First-principles data

1. Fe2PI [R-3m, No. 166]: AM05 net spin moment 0.49 Bohr magnetons per atom
2. 3R-MoSSe [R3m]: GFN1-xTB (tight binding) (remark: doubtful: it relaxed to a cell whose proportions differ from the given one's by over 8%) elastic constant C33 80.37 GPa, elastic constant C44 11.66 GPa, VRH Poisson's ratio 0.262
3. HfMoS4, isolated sheet: DFT-PBEsol workfunction 6.18 eV
4. EuSb2Nb2O9 [Cmc2_1, No. 36]: PBE+U unit-cell parameter a 25.07 Å, unit-cell edge length b 5.643 Å, length of lattice vector c 5.815 Å
5. baddeleyite-type TaNO: MACE-MPA-0 (machine-learned potential) enthalpy of formation -2.05 eV per atom
6. Al2SiO5 [Cmcm, No. 63]: PET-OMat-S+D3(BJ) (machine-learned potential) ΔE relative to P-1 94.30 meV atom⁻¹
7. WMoO5 [Amm2, No. 38], (001) plane strained biaxially by +3.6%: DFT (LDA) volume per atom 13.5 Å3/atom
8. MnRhNiPb [F-43m, No. 216]: DFT-r2SCAN volume per atom 15.5 Å3/atom
9. Mo2TiN3 [P-6m2, No. 187]: DFT-PBEsol bulk modulus B 347 GPa
10. CaMg2Sb2 [P-3m1], +1.5% biaxial strain in the (0001) plane: DFT-PBEsol (remark: doubtful) direction-averaged optical dielectric constant 10.83, orientationally averaged refractive index in the long-wavelength limit 3.291
11. Al8N5P3 [P3m1, No. 156]: DFT-r2SCAN density ρ 2.884 g/cm3, mean distance to the closest neighbouring atom 1.999 Å, unit-cell parameter a 3.375 Å, length of lattice vector c 22.11 Å, average Al-site bond length (first coordination sphere) 2.056 Å
12. SrCaW2O8 [I-4, No. 82], under 15 GPa: MACE-MPA-0 (machine-learned potential) volume per atom 12.5 Å3/atom